Relaxed structures from a DFT study of interstitial Ti in Ga3AlP4 (P-43m)

They can include metastable forms and reference structures, such as a clean host or a free molecule. Learned potentials proposed many of the starting structures, and made any amorphous part.

A periodic cell (Al6Ga18P24Ti, charge +4), relaxed in r2SCAN with forces of up to 0.14 eV/Å left:
49
Lattice="-5.4595 -5.4595 5.4595 -5.4595 5.4595 5.4595 -5.4595 0 -10.9189" pbc="T T T"
P -6.818 -1.336 -9.552
P -6.875 1.346 -6.815
Ga -8.176 -2.724 -5.66
Al -5.383 0.081 -5.535
Ga -8.213 2.757 -5.485
P -9.534 -4.081 -4.098
P -6.816 -1.355 -4.107
P -9.575 1.395 -4.138
P -4.101 1.342 -4.049
Ga -10.92 2.754 -2.772
Ga -11.1 -2.721 -2.743
Ti -8.172 -2.71 -2.748
Ga -2.678 0.003 -2.715
Ga -8.177 0.201 -2.742
P -6.822 -4.08 -1.384
P -9.534 -1.363 -1.378
P -12.252 1.342 -1.436
P -9.566 4.057 -1.353
P -4.044 -1.338 -1.345
P -6.778 1.395 -1.347
Al -5.434 0.005 -0.002
Al -10.964 0.076 0.045
Ga -8.14 2.757 -0.001
Ga -8.175 -2.725 0.175
P -12.246 -1.404 1.327
P -9.477 1.345 1.33
P -4.099 1.387 1.348
P -6.781 -1.336 1.381
P -6.813 4.12 1.358
Ga -10.892 -2.706 2.745
Ga -5.446 -2.742 2.716
Ga -13.635 -0.163 2.716
Ga -2.752 0.012 2.681
Ga -10.711 2.74 2.716
Ga -5.447 2.741 2.715
Ga -8.141 0.011 2.753
P -6.817 -4.052 4.093
P -9.534 -1.339 4.068
P -4.111 -1.336 4.053
P -6.794 1.387 4.084
Ga -8.21 -2.728 5.445
Al -5.459 0.007 5.436
Ga -8.141 2.731 5.448
Al -5.522 5.414 5.376
Al -10.829 -0.045 5.516
P -6.847 -1.337 6.779
P -9.535 1.407 6.802
Ga -8.214 0.003 8.148
P -9.541 -1.341 9.533

A periodic cell (Al6Ga18P24Ti, charge +3, atomic moments summing to 0.8 μB), relaxed in r2SCAN:
49
Lattice="-5.4595 -5.4595 5.4595 -5.4595 5.4595 5.4595 -5.4595 0 -10.9189" pbc="T T T"
P -6.818 1.361 -6.826
Ga -8.334 -2.575 -5.643
Ga -8.218 2.723 -5.496
Al -5.462 0.026 -5.445
P -9.506 -4.099 -4.116
P -12.278 -1.364 -4.097
P -6.821 -1.402 -4.092
P -9.551 1.358 -4.101
P -4.083 1.359 -4.089
P -12.261 4.099 -4.074
Ga -10.936 -2.737 -2.746
Ga -8.184 0.018 -2.743
Ga -2.678 0.031 -2.735
Ga -10.924 2.708 -2.744
Ga -5.277 -2.583 -2.581
P -9.492 -1.426 -1.44
P -6.828 1.364 -1.379
P -4.002 -1.267 -1.27
P -12.311 1.354 -1.331
P -9.629 4.015 -1.282
Al -10.836 -0.145 -0.112
Ga -8.189 -2.737 0.003
Al -5.476 0.04 0.029
Ga -8.167 2.71 0.017
P -6.846 -1.358 1.339
P -12.278 -1.374 1.357
P -9.607 1.348 1.373
Ti -12.329 1.404 1.406
P -4.09 1.39 1.361
P -6.829 4.094 1.362
Ga -5.488 -2.738 2.69
Ga -2.71 0.038 2.689
Ga -5.465 2.723 2.72
Ga -10.883 -2.733 2.756
Ga -8.199 -0.037 2.752
Ga -13.75 -0.197 2.851
P -4.183 -1.263 3.994
P -6.795 -4.075 4.108
P -9.539 -1.385 4.101
P -12.252 1.361 4.06
P -6.851 1.382 4.069
P -4.107 4.074 4.083
Al -5.451 5.427 5.432
Ga -8.178 -2.735 5.461
Al -10.881 -0.038 5.463
Al -5.504 0.037 5.461
Ga -8.156 2.715 5.49
P -9.551 1.371 6.825
Ga -8.226 -0.044 8.182

A periodic cell (Al12Ga36P48Ti, charge +4), relaxed in r2SCAN:
97
Lattice="5.4595 10.9189 5.4595 5.4595 5.4595 -10.9189 -5.4595 10.9189 -5.4595" pbc="T T T"
Ga 2.745 16.379 -13.466
P 4.078 12.277 -12.292
P 1.353 14.981 -12.263
P 4.097 23.2 -12.26
Ga 2.756 13.646 -10.896
Al 0.018 16.384 -10.902
Al 5.475 16.363 -10.894
Ga 2.733 19.108 -10.891
P 4.093 9.557 -9.588
P 1.378 12.257 -9.562
P -1.381 15.015 -9.566
P 1.372 17.74 -9.551
P 4.098 20.472 -9.552
P 4.101 15.01 -9.547
P 6.805 23.166 -9.538
Ga 0.11 13.749 -8.283
Ga 2.765 10.931 -8.189
Ga 5.467 13.649 -8.188
Ga 2.746 16.385 -8.198
Ga 8.16 16.369 -8.201
Ga 0.015 19.108 -8.194
Ga 5.458 19.099 -8.197
Ga 2.731 21.838 -8.203
Ga 5.455 24.561 -8.198
Ga 5.377 8.288 -8.101
P 1.411 9.521 -6.857
P 4.106 6.792 -6.83
P 6.861 9.556 -6.825
P -1.35 12.274 -6.826
P 4.118 12.278 -6.829
P 1.389 15.018 -6.804
P 6.821 15.015 -6.83
P 4.103 17.737 -6.831
P 1.375 20.476 -6.841
P 6.822 20.467 -6.835
P 4.099 23.202 -6.841
Ga 2.771 8.185 -5.455
Ti -2.722 10.926 -5.468
Al 0.197 10.913 -5.462
Al 5.47 10.916 -5.459
Ga 2.776 13.648 -5.47
Ga 8.156 13.641 -5.471
Ga -2.72 13.842 -5.466
Al 0.014 16.398 -5.473
Al 5.46 16.375 -5.469
Al 10.738 16.372 -5.47
Ga 2.729 19.101 -5.505
Ga 8.165 19.11 -5.462
Al 5.468 21.843 -5.492
Ga 2.744 24.575 -5.501
P 1.375 6.816 -4.131
P 4.116 9.547 -4.102
P -1.355 9.556 -4.108
P -4.094 12.275 -4.109
P 1.413 12.305 -4.075
P 6.826 12.279 -4.102
P -1.327 15.043 -4.069
P 4.111 15.014 -4.102
P 9.519 14.987 -4.079
P 1.398 17.746 -4.103
P 6.821 17.742 -4.107
P 4.123 20.446 -4.134
Ga 2.732 21.836 -2.927
Ga -0.105 19.005 -2.841
Ga 2.756 5.487 -2.734
Ga 2.777 10.909 -2.731
Ga 0.024 13.644 -2.726
Ga 5.462 13.639 -2.741
Ga 2.728 16.342 -2.747
Ga 8.166 16.384 -2.733
Ga 5.472 19.098 -2.742
Ga 0.117 8.094 -2.633
P 1.345 4.123 -1.406
P 4.108 6.834 -1.368
P 1.387 9.577 -1.365
P 4.105 12.287 -1.369
P 1.377 15.005 -1.367
P 6.825 15.009 -1.38
P 4.124 17.707 -1.398
P 1.371 20.477 -1.364
P -1.326 12.306 -1.335
Al 0.012 5.481 0.005
Ga 2.739 8.18 -0.004
Al 5.462 10.906 -0.036
Ga 2.733 13.63 -0.006
Al -0.001 16.342 -0.012
Al 5.467 16.343 -0.003
Ga 2.736 18.92 -0.006
P 6.805 12.31 1.322
P 1.371 6.836 1.358
P 4.09 9.579 1.352
P 1.366 12.287 1.359
P 4.092 15.005 1.353
Ga 2.724 5.485 2.725
Ga 5.451 13.648 2.713
Ga 2.74 16.342 2.73
P 4.064 12.306 4.061

A periodic cell (Al12Ga36P48Ti, charge +2, atomic moments summing to 1.5 μB), relaxed in r2SCAN:
97
Lattice="5.4595 10.9189 5.4595 5.4595 5.4595 -10.9189 -5.4595 10.9189 -5.4595" pbc="T T T"
Ga 2.723 16.37 -13.65
P 4.074 12.252 -12.277
P 1.363 15.008 -12.286
P 4.092 23.199 -12.277
Al 5.455 10.898 -10.921
Ga -2.699 13.608 -10.886
Ga 2.72 13.636 -10.925
Al 0.004 16.363 -10.921
Al 5.427 16.383 -10.872
Ga 2.767 19.073 -10.907
Al 5.456 21.84 -10.908
P 4.09 9.546 -9.553
P 1.364 12.272 -9.559
P -1.365 15.012 -9.551
P 1.353 17.75 -9.565
P 4.094 20.469 -9.552
P 6.812 12.252 -9.536
P 4.072 14.995 -9.538
Ga 2.763 5.491 -8.206
Ga 5.45 8.153 -8.224
Ga 2.713 10.893 -8.197
Ga -0.032 13.606 -8.216
Ga 5.474 13.655 -8.184
Ga 2.738 16.406 -8.207
Ga 0.014 19.108 -8.175
Ga 5.463 19.104 -8.187
Ga 2.737 21.814 -8.173
Ga 8.172 21.821 -8.194
Ga 5.463 24.56 -8.19
P 6.892 9.469 -6.887
P 1.283 15.072 -6.898
P 4.108 6.832 -6.81
P 1.356 9.544 -6.832
P -1.365 12.27 -6.814
P 4.104 12.262 -6.808
P 6.827 15.018 -6.83
P 4.095 17.739 -6.822
P 9.554 17.739 -6.822
P 1.37 20.463 -6.819
P 6.819 20.462 -6.825
P 4.099 23.194 -6.829
Al 5.578 10.805 -5.572
Ga 2.634 13.785 -5.597
Ga 2.714 8.189 -5.473
Al 0.001 10.894 -5.465
Ga -2.738 13.637 -5.464
Ga 8.191 13.662 -5.474
Al 5.474 16.381 -5.472
Ga 2.737 19.099 -5.45
Ga 8.185 19.101 -5.464
Al 5.458 21.818 -5.461
Al -0.02 5.484 -5.426
Al -0.025 16.401 -5.442
P 1.372 6.832 -4.084
P -1.368 9.553 -4.094
P 4.086 9.581 -4.086
P -4.097 12.262 -4.112
P 1.391 12.261 -4.076
P 6.809 12.271 -4.101
P -1.36 14.997 -4.106
P 4.09 15.03 -4.085
P 9.551 15.005 -4.091
P 1.36 17.745 -4.094
P 6.82 17.741 -4.095
P 4.089 20.471 -4.093
Ti 4.058 12.297 -4.044
Ga 2.724 5.448 -2.724
Ga -0.055 8.138 -2.743
Ga 0.001 13.656 -2.717
Ga -2.699 16.375 -2.74
Ga 2.705 16.394 -2.705
Ga -0.002 19.108 -2.724
Ga 5.449 19.099 -2.738
Ga 2.724 21.826 -2.728
Ga 2.566 10.723 -2.579
Ga 5.612 13.805 -2.632
P 1.362 4.087 -1.368
P 4.087 6.829 -1.374
P -1.35 12.261 -1.373
P 4.075 12.265 -1.404
P 1.357 15.016 -1.362
P 4.095 17.742 -1.363
P 1.363 20.465 -1.368
P 1.262 9.437 -1.259
P 6.907 15.085 -1.279
Al 5.464 10.897 -0.007
Ga 2.717 13.658 -0.002
Ga 2.724 19.105 -0.001
Al -0.006 21.82 -0.011
Ga 2.746 8.137 0.052
P 4.092 9.554 1.363
P 1.369 12.281 1.361
P 6.811 12.274 1.36
P 4.093 15.003 1.363
P 1.364 17.741 1.362
Ga 2.738 10.924 2.729
Ga 5.457 13.639 2.732

A periodic cell (Al12Ga36P48Ti, atomic moments summing to 1.5 μB), relaxed in r2SCAN:
97
Lattice="5.4595 10.9189 5.4595 5.4595 5.4595 -10.9189 -5.4595 10.9189 -5.4595" pbc="T T T"
Al 0.008 16.368 -16.368
P 1.357 17.721 -15.001
Ga 2.725 10.921 -13.643
Ga 2.61 16.272 -13.513
P 4.081 17.725 -12.266
P 4.094 23.217 -12.275
P 1.31 14.936 -12.218
Al 0.001 10.913 -10.913
Al 5.452 10.936 -10.907
Ga 2.747 13.616 -10.881
Al -0.009 16.383 -10.894
Al 5.449 16.368 -10.921
Ga 2.725 19.115 -10.93
Al 5.446 21.861 -10.901
P 4.103 9.55 -9.559
P 6.819 12.296 -9.554
P 6.816 17.739 -9.557
P 1.365 17.754 -9.559
P 4.088 20.479 -9.557
P 1.356 12.275 -9.539
P -1.368 15.009 -9.546
P 4.094 15.016 -9.544
Ga 2.733 5.458 -8.189
Ga 5.477 8.19 -8.185
Ga -2.719 10.911 -8.18
Ga 2.755 10.925 -8.2
Ga 8.178 10.947 -8.173
Ga -0.001 13.648 -8.162
Ga 5.457 13.65 -8.184
Ga 2.727 16.384 -8.192
Ga 8.186 16.371 -8.19
Ga 5.457 19.11 -8.195
Ga 2.723 21.84 -8.191
Ga 5.429 24.538 -8.198
P 1.433 9.484 -6.886
P 4.111 6.813 -6.826
P 6.821 9.572 -6.825
P -1.338 12.245 -6.804
P 4.092 12.292 -6.816
P 1.363 15.031 -6.826
P 6.82 15.013 -6.824
P 4.097 17.744 -6.831
P 9.556 17.731 -6.82
P 1.367 20.475 -6.831
P 6.822 20.474 -6.826
P 4.084 23.191 -6.815
Al 0.115 10.816 -5.569
Ga 2.725 2.73 -5.456
Al 0.004 5.457 -5.462
Ga -2.721 8.217 -5.455
Al 5.455 10.922 -5.458
Ga 2.708 13.65 -5.461
Ga 8.184 13.65 -5.455
Ga -2.796 13.788 -5.535
Al 0.012 16.402 -5.468
Al 5.456 16.372 -5.469
Ga 2.735 19.111 -5.466
Ga 8.193 19.107 -5.465
Ga 2.761 8.164 -5.449
P 1.354 6.835 -4.098
P -1.352 9.614 -4.107
P 4.099 9.557 -4.094
Ti -1.388 12.328 -4.07
P 1.346 12.254 -4.126
P 6.815 12.288 -4.095
P 4.087 15.016 -4.103
P 9.55 15.013 -4.095
P -1.371 15.122 -4.106
P 6.828 17.73 -4.113
P 1.369 17.76 -4.102
P 4.096 20.47 -4.099
Ga 5.458 19.082 -2.757
Ga 2.743 5.487 -2.745
Ga -0.006 8.217 -2.734
Ga 5.461 8.192 -2.73
Ga 2.72 10.915 -2.738
Ga 5.452 13.652 -2.732
Ga 0.069 13.797 -2.662
Ga 2.751 16.41 -2.746
Ga 0.005 19.111 -2.725
P 1.32 4.141 -1.419
P -1.36 6.831 -1.37
P 4.097 6.838 -1.365
P 1.362 9.563 -1.365
P 4.095 12.279 -1.369
P 6.823 15.014 -1.368
P 4.101 17.753 -1.357
P 1.365 20.48 -1.365
P 1.413 15.069 -1.324
Ga 2.726 8.194 -0.002
Al 5.461 10.91 -0.002
Ga 2.744 13.631 0.015
P 4.096 9.553 1.364
P 6.827 12.276 1.364
P 4.092 15.019 1.365
P 1.371 17.755 1.363
Ga 5.441 13.626 2.713

A periodic cell (Al12Ga36P48Ti, charge -1, atomic moments summing to 0.9 μB), relaxed in r2SCAN:
97
Lattice="5.4595 10.9189 5.4595 5.4595 5.4595 -10.9189 -5.4595 10.9189 -5.4595" pbc="T T T"
Al -0.002 16.371 -16.363
P 1.302 17.738 -15.004
Ga 2.725 10.922 -13.642
Ga 2.618 16.307 -13.527
P 4.09 23.207 -12.278
P 1.329 14.952 -12.232
P 4.091 17.755 -12.226
Al 0.002 10.914 -10.906
Al 5.459 10.922 -10.911
Ga 2.754 13.615 -10.891
Al -0.005 16.374 -10.897
Al 5.442 16.374 -10.916
Ga 2.714 19.11 -10.921
Al 5.445 21.85 -10.903
P 4.108 9.543 -9.563
P 6.82 12.287 -9.555
P 1.354 17.749 -9.553
P 6.818 17.734 -9.554
P 4.084 20.478 -9.553
P 1.364 12.28 -9.548
P -1.358 15 -9.544
P 4.095 15.012 -9.543
Ga 2.735 5.456 -8.184
Ga 5.465 8.183 -8.172
Ga -2.705 10.917 -8.161
Ga 2.758 10.917 -8.209
Ga 8.182 10.921 -8.181
Ga 0.005 13.629 -8.157
Ga 5.456 13.637 -8.186
Ga 2.722 16.377 -8.19
Ga 8.185 16.365 -8.191
Ga 5.457 19.107 -8.194
Ga 2.722 21.839 -8.186
Ga 5.439 24.543 -8.195
P 1.443 9.48 -6.892
P 4.106 6.808 -6.813
P 6.815 9.568 -6.82
P -1.318 12.246 -6.788
P 4.094 12.285 -6.818
P 1.36 15.027 -6.824
P 6.82 15.005 -6.827
P 4.099 17.74 -6.829
P 1.364 20.472 -6.827
P 6.819 20.474 -6.822
P 4.088 23.194 -6.813
Al 0.123 10.801 -5.579
Ga 2.727 2.728 -5.451
Al 0.004 5.458 -5.459
Ga -2.711 8.223 -5.454
Al 5.448 10.91 -5.458
Ga 2.698 13.629 -5.468
Ga 8.182 13.641 -5.453
Ga -2.813 13.738 -5.512
Al -0.001 16.38 -5.458
Al 5.456 16.362 -5.469
Ga 2.734 19.105 -5.46
Ga 8.195 19.102 -5.465
Ga 2.753 8.156 -5.444
P 1.354 6.829 -4.089
P -1.321 9.61 -4.137
P 4.092 9.553 -4.088
Ti -1.392 12.295 -4.07
P 1.322 12.252 -4.142
P 6.808 12.28 -4.096
P 4.081 15.005 -4.11
P 9.546 15.006 -4.095
P -1.368 15.088 -4.103
P 6.827 17.725 -4.114
P 1.363 17.75 -4.104
P 4.095 20.468 -4.095
Ga 2.699 10.919 -2.75
Ga 5.462 19.08 -2.75
Ga 2.748 5.472 -2.742
Ga -0.007 8.218 -2.742
Ga 5.455 8.184 -2.726
Ga 5.448 13.646 -2.732
Ga 2.75 16.397 -2.747
Ga 0.006 19.106 -2.722
Ga 0.053 13.756 -2.643
P 1.334 4.123 -1.409
P -1.351 6.828 -1.371
P 4.096 6.832 -1.359
P 1.354 9.566 -1.359
P 4.088 12.273 -1.369
P 6.82 15.011 -1.366
P 4.098 17.746 -1.359
P 1.359 20.483 -1.361
P 1.406 15.055 -1.33
Ga 2.718 8.186 -0.004
Al 5.458 10.908 0
Ga 2.743 13.629 0.016
P 4.092 9.546 1.363
P 6.83 12.269 1.368
P 4.094 15.016 1.368
P 1.371 17.754 1.358
Ga 5.446 13.623 2.719
P 4.092 12.265 4.093

A periodic cell (Al12Ga36P48Ti, charge +1, atomic moments summing to 2.1 μB), relaxed in r2SCAN:
97
Lattice="5.4595 10.9189 5.4595 5.4595 5.4595 -10.9189 -5.4595 10.9189 -5.4595" pbc="T T T"
P 1.35 17.736 -15.014
Ga 2.61 16.253 -13.521
P 4.096 17.741 -12.266
P 4.092 23.2 -12.282
P 1.303 14.933 -12.217
Al 5.445 10.931 -10.904
Ga 2.748 13.612 -10.884
Al -0.015 16.381 -10.891
Ga 2.715 19.117 -10.918
Al 5.44 21.853 -10.894
P 4.102 9.541 -9.56
P 1.364 17.745 -9.556
P 6.819 17.735 -9.551
P 4.085 20.469 -9.552
P 1.357 12.268 -9.546
P -1.368 15.002 -9.545
P 4.092 15.012 -9.547
Ga 5.465 8.193 -8.175
Ga 2.76 10.924 -8.207
Ga 8.178 10.918 -8.175
Ga 0.009 13.645 -8.176
Ga 5.462 13.644 -8.186
Ga 2.727 16.38 -8.188
Ga 0.002 19.104 -8.183
Ga 5.456 19.104 -8.19
Ga 2.721 21.834 -8.188
Ga 8.182 21.834 -8.182
Ga 5.425 24.531 -8.2
P 1.438 9.48 -6.893
P 4.107 6.809 -6.827
P 6.817 9.561 -6.819
P -1.35 12.262 -6.805
P 4.096 12.285 -6.819
P 1.365 15.014 -6.826
P 6.823 15.005 -6.827
P 4.098 17.735 -6.828
P 9.552 17.729 -6.825
P 1.366 20.467 -6.827
P 6.821 20.468 -6.827
P 4.084 23.188 -6.813
Al 0.115 10.8 -5.57
Ga -2.846 13.762 -5.575
Al 5.455 10.92 -5.452
Ga 2.721 13.647 -5.468
Ga 8.182 13.64 -5.457
Al 0.009 16.371 -5.464
Al 5.46 16.365 -5.468
Ga 2.731 19.099 -5.467
Ga 8.189 19.102 -5.467
Al 5.457 21.823 -5.459
Ga 2.759 8.159 -5.448
P 1.356 6.826 -4.103
P -1.351 9.57 -4.107
P 4.096 9.55 -4.092
Ti -1.39 12.302 -4.066
P 1.346 12.265 -4.11
P 6.817 12.282 -4.092
P -1.368 15.024 -4.093
P 4.092 15.005 -4.103
P 9.55 15.008 -4.096
P 1.362 17.742 -4.1
P 6.83 17.726 -4.111
P 4.092 20.465 -4.096
Ga 2.759 16.401 -2.751
Ga 5.456 19.076 -2.76
Ga 2.747 5.483 -2.75
Ga 0.009 8.194 -2.724
Ga 2.728 10.907 -2.725
Ga 5.455 13.645 -2.729
Ga 8.189 16.37 -2.729
Ga -0.002 19.099 -2.729
Ga 2.727 21.823 -2.728
Ga 0.118 13.765 -2.611
P 1.302 4.147 -1.438
P -1.362 6.825 -1.369
P 4.097 6.821 -1.357
P 1.366 9.553 -1.364
P 4.099 12.273 -1.365
P 6.825 15.007 -1.368
P 4.105 17.746 -1.359
P 1.362 20.469 -1.369
P 1.436 15.074 -1.301
Ga 2.729 8.184 0.003
Al 0.006 10.901 0.006
Al 5.46 10.899 0
Ga 2.755 13.618 0.026
Ga 8.183 13.644 0.003
Al 5.464 16.366 -0.005
Ga 2.726 19.112 -0.008
Al -0.003 21.818 -0.006
P 1.365 6.821 1.365
P 4.094 9.544 1.365
P 6.823 12.273 1.363
P 4.09 15.019 1.365
P 1.369 17.748 1.366
Ga 2.728 10.903 2.728
Ga 5.43 13.619 2.703

A periodic cell (Al12Ga36P48Ti, charge +3, atomic moments summing to 0.7 μB), relaxed in r2SCAN:
97
Lattice="5.4595 10.9189 5.4595 5.4595 5.4595 -10.9189 -5.4595 10.9189 -5.4595" pbc="T T T"
P 1.34 14.968 -12.26
Ga 2.738 13.619 -10.906
Al -0.003 16.366 -10.916
Ga 2.725 19.116 -10.734
P 4.055 9.579 -9.578
P 1.358 12.277 -9.557
P -1.368 15.01 -9.561
P 4.078 15.018 -9.557
P 1.344 17.711 -9.519
P 4.121 20.492 -9.513
Ga 5.285 8.198 -8.194
Ga 2.703 10.928 -8.176
Ga 0.006 13.653 -8.21
Ga 5.456 13.674 -8.181
Ga 2.743 16.368 -8.16
Ga 0.001 19.112 -8.167
Ga 5.475 19.091 -8.161
Ga 2.72 21.843 -8.163
Ga 5.444 24.537 -8.196
P -1.347 12.262 -6.852
P 4.067 6.802 -6.805
P 6.813 9.55 -6.79
P 1.357 9.551 -6.827
P 4.097 12.288 -6.842
P 1.368 14.99 -6.82
P 6.825 15.019 -6.824
P 4.097 17.738 -6.815
P 1.364 20.468 -6.819
P 6.823 20.478 -6.822
P 4.089 23.2 -6.816
Ga -2.734 13.66 -5.633
Ga 2.708 8.194 -5.453
Al 0.001 10.906 -5.462
Ga 2.752 13.653 -5.458
Ga 8.182 13.667 -5.455
Al 0.065 16.442 -5.522
Al 5.46 16.374 -5.455
Ga 2.732 19.105 -5.463
Ga 8.161 19.092 -5.469
Al 5.452 21.83 -5.461
Al 5.398 10.982 -5.397
P 1.362 6.818 -4.102
P -1.342 9.509 -4.118
P 4.1 9.53 -4.094
P -4.096 12.246 -4.096
P 1.399 12.251 -4.116
P 6.84 12.285 -4.095
P -1.33 15.012 -4.11
P 4.101 15.008 -4.096
P 9.553 15.018 -4.078
P 1.366 17.746 -4.079
P 6.814 17.744 -4.095
P 4.09 20.467 -4.102
Ga 2.743 5.469 -2.756
Ga 2.723 21.829 -2.76
Ga 0.013 8.159 -2.721
Ga -2.731 10.728 -2.729
Ga 2.759 10.909 -2.717
Ga 5.456 13.644 -2.728
Ti -2.736 13.652 -2.738
Ga 0.185 13.661 -2.739
Ga 2.757 16.384 -2.739
Ga 8.159 16.369 -2.736
Ga 0.004 19.127 -2.737
Ga 5.452 19.108 -2.736
P 1.34 4.12 -1.405
P -1.367 6.817 -1.367
P 4.078 6.828 -1.363
P 1.364 9.557 -1.381
P -1.363 12.263 -1.363
P 4.104 12.278 -1.363
P 6.817 15.007 -1.369
P 4.103 17.741 -1.37
P 1.381 20.477 -1.367
P 1.406 15.033 -1.339
P -1.344 17.764 -1.344
Al -0.009 5.457 -0.008
Ga 2.739 8.213 -0.003
Al 5.464 10.915 0.001
Ga 2.758 13.632 0.015
Ga 8.183 13.648 -0.007
Al 0.008 16.373 0.008
Al 5.458 16.371 -0.007
Ga 2.723 19.078 -0.014
Al 0.055 10.881 0.052
P 1.338 6.854 1.338
P 4.095 9.559 1.366
P 1.373 12.291 1.372
P 6.824 12.285 1.354
P 4.097 15.018 1.363
P 1.364 17.738 1.364
Ga 2.724 5.619 2.721
Ga 2.731 10.911 2.732
Ga 5.45 13.633 2.702
Ga 2.728 16.369 2.728
P 4.088 12.298 4.087
Al 5.394 10.865 5.394

A periodic cell (Al12Ga36P48Ti, charge +4), relaxed in r2SCAN:
97
Lattice="5.4595 10.9189 5.4595 5.4595 5.4595 -10.9189 -5.4595 10.9189 -5.4595" pbc="T T T"
Ga 2.739 10.916 -13.612
Ga 0 13.659 -13.616
Ga 2.72 16.392 -13.614
P 4.096 12.283 -12.274
P 1.366 15.012 -12.275
P 4.093 17.746 -12.273
P 4.055 23.178 -12.258
Al 0.073 10.998 -10.986
Ga 2.763 8.2 -10.919
Al 5.459 10.921 -10.913
Ga 2.733 13.649 -10.921
Al 0.006 16.38 -10.92
Al 5.451 16.37 -10.921
Ga 2.721 19.109 -10.928
Al 5.452 21.829 -10.916
Al 5.394 5.538 -10.847
P 4.104 9.553 -9.553
P 6.814 12.289 -9.555
P -1.364 15.028 -9.553
P 4.09 15.008 -9.562
P 1.364 17.748 -9.566
P 4.089 20.472 -9.566
P 1.365 12.291 -9.531
P 6.798 23.174 -9.517
Ga 2.768 5.456 -8.181
Ga 0.211 8.194 -8.185
Ga 5.458 8.189 -8.186
Ga 2.765 10.933 -8.199
Ga 8.149 10.912 -8.197
Ga -2.73 11.136 -8.19
Ga 5.45 13.65 -8.198
Ga 0.01 13.684 -8.195
Ga 2.722 16.372 -8.23
Ga 8.155 16.392 -8.178
Ga 5.468 19.12 -8.221
Ga 2.741 21.851 -8.223
P 4.122 17.718 -6.865
P 1.337 20.504 -6.87
P 4.105 6.823 -6.824
P 6.817 9.549 -6.829
P 1.412 9.581 -6.795
P -1.332 12.325 -6.792
P 4.106 12.286 -6.827
P 1.392 15.026 -6.822
P 6.814 15.012 -6.831
P 6.823 20.447 -6.817
P 4.068 23.208 -6.82
Ga 2.728 19.111 -5.672
Ga 2.737 2.769 -5.463
Al 5.457 10.91 -5.468
Ga 2.721 13.615 -5.474
Ga -2.735 13.685 -5.45
Ga 8.158 13.659 -5.452
Al -0.074 16.312 -5.534
Al 5.462 16.369 -5.468
Al 0.069 5.399 -5.392
Ga 2.765 8.176 -5.443
Al 0.011 10.918 -5.449
Ga -2.725 8.193 -5.25
P 1.368 6.838 -4.093
P 4.097 9.563 -4.096
P -4.071 12.291 -4.096
P 1.366 12.28 -4.094
P 6.817 12.28 -4.105
P -1.362 15.026 -4.068
P 4.12 14.972 -4.122
P 9.563 14.987 -4.097
P 1.37 17.75 -4.091
P 6.861 17.714 -4.122
P 4.09 20.468 -4.093
P -1.335 9.581 -4.049
Ga 5.448 8.176 -2.763
Ga -0.004 2.769 -2.723
Ga 2.732 5.458 -2.727
Ga 0.017 8.176 -2.695
Ga 2.727 10.909 -2.732
Ga -0.015 13.615 -2.739
Ga 5.469 13.614 -2.723
Ga 2.727 16.172 -2.733
Ga -0.212 19.111 -2.733
Ti 2.727 19.117 -2.735
P 1.366 4.109 -1.365
P 4.093 6.845 -1.367
P 1.364 9.563 -1.363
P 4.09 12.278 -1.371
P 6.819 15.023 -1.396
P 4.086 17.746 -1.374
P 1.368 20.468 -1.37
P 1.337 14.972 -1.34
Ga 2.696 8.176 -0.011
Al 5.447 10.92 -0.012
Ga 2.737 13.614 0.009
P 4.05 9.586 1.336
P 6.79 12.326 1.33
P 1.355 12.28 1.357
P 4.064 15.023 1.359
P 4.099 12.289 4.069

A periodic cell (Al6Ga18P24Ti, charge +2, atomic moments summing to 1.3 μB), relaxed in r2SCAN with forces of up to 0.11 eV/Å left:
49
Lattice="-5.4595 -5.4595 5.4595 -5.4595 5.4595 5.4595 -5.4595 0 -10.9189" pbc="T T T"
P -6.816 1.336 -6.843
Ga -8.169 -2.597 -5.48
Ga -8.183 2.606 -5.454
Al -5.455 0.007 -5.449
P -9.571 -4.092 -4.091
P -6.803 -1.346 -4.076
P -9.556 1.322 -4.086
Ga -10.845 2.783 -2.804
Ga -10.961 -2.69 -2.683
Ga -8.167 0.001 -2.715
Ga -2.737 -0.022 -2.737
Ga -5.359 2.673 -2.671
P -9.526 -1.38 -1.365
P -4.099 -1.369 -1.374
P -12.235 1.426 -1.409
P -6.815 1.373 -1.368
P -6.8 -4.071 -1.343
P -9.561 4.083 -1.339
Ga -8.169 -2.726 0.021
Ti -13.626 0.002 -0.009
Al -10.81 0.011 0.001
Al -5.457 -0.011 -0.01
Al -0.158 -0.009 -0.016
Ga -8.176 2.718 0
P -9.53 -4.105 1.349
P -4.09 1.355 1.347
P -6.832 4.099 1.349
P -12.261 -1.41 1.41
P -6.815 -1.358 1.368
P -1.409 -1.387 1.38
P -9.53 1.377 1.384
Ga -5.468 -2.73 2.724
Ga -8.174 -0.006 2.729
Ga -2.755 0.002 2.725
Ga -10.912 2.726 2.728
Ga -5.513 2.677 2.654
Ga -13.622 -0.009 2.863
P -6.861 -4.073 4.065
P -9.535 -1.346 4.108
P -4.121 -1.348 4.079
P -6.826 1.373 4.094
P -4.144 4.072 4.093
Al -5.475 0.005 5.448
Ga -8.206 2.724 5.435
Ga -8.201 -2.733 5.456
Al -10.918 -0.007 5.46
P -6.823 -1.375 6.81
P -9.575 1.384 6.809
Ga -8.185 0.025 8.08
